| formula | case | method | remark | result |
|---|---|---|---|---|
| α-cristobalite SiO2(101) surface with 4.9 single silanol groups per nm² | gain peak (mostly the O-H stretch of OH bonded to Si; the higher in wavenumber of 2 such) in the infrared difference spectrum (after less before, reacting groups only, field normal to the surface, 20 cm-1 line width) of the step O-HfCl3* + Me2NNH2 → O-HfCl2(NHNMe2)* + HCl (earlier: HfCl4 binds at O-H and loses Cl as HCl), 1.6 nm² cell | r²SCAN+rVV10 | such values missed their lab check in r2SCAN+rVV10; the product may have lower forms | harmonic frequency ω 3847 1/cm |
| hydroxylated monoclinic HfO2(-111) slab carrying 2.3 bridging and 2.3 terminal OH groups per square nanometer | band of the antisymmetric Hf-O stretch of O bonded to three Hf and Ru (the higher in wavenumber of 2 such; one mode per cell) at the reacting site after the step O-H* + RuCp2 → O-Ru(C5H5)* + CpH, 1.3 nm² cell | DFT-PBEsol | such values missed their lab check in r2SCAN+rVV10; the product may have lower forms; less sure, as it couples to atoms that were held | harmonic frequency ω 585 1/cm |
| clean Si(001)-(2×1) surface | band of the bend of OH bonded to Ge (one mode per cell) at the reacting site after the step H2O(g) → OH* + H* (at neighbouring atoms of two dimers in one row (bare Ge and bare Ge)), 2.4 nm² cell | r²SCAN+rVV10 | the product may have lower forms | harmonic frequency ω 912 1/cm; harmonic frequency of the deuterated isotopologue (D replacing H) 682 1/cm |